1. orthorhombic La2BiInO7 (Imma): DFT (r2SCAN) avg. Bader charge (La) 2.18 e, avg. Bader charge (Bi) 2.60 e, avg. Bader charge (In) 1.97 e, avg. Bader charge (O) -1.28 e
2. tetragonal La2RhZn4Ga3 (P-4m2): DFT (r2SCAN) avg. Bader charge (La) 1.50 e, avg. Bader charge (Rh) -0.89 e, avg. Bader charge (Zn) -0.19 e, avg. Bader charge (Ga) -0.46 e